r2SCAN+U gives Sr3Mn2HfO9 [P-3m1] a rate of change of the band gap with pressure of 35.7 meV/GPa, a calculated bandgap volume deformation potential αV of -6.44 eV, a calculated hydrostatic deformation potential of the lowest direct gap (dE/d ln V) of -6.82 eV, a d ln M/d ln V of 0.48 and an inverse volume compressibility of 180 GPa.

r2SCAN predicts that BaHfF6 [R-3m] has a rate of change of the band gap with pressure of 16.4 meV/GPa, a calculated bandgap volume deformation potential αV of -0.91 eV, a calculated hydrostatic deformation potential of the lowest direct gap (dE/d ln V) of -0.91 eV and an inverse volume compressibility of 55.7 GPa.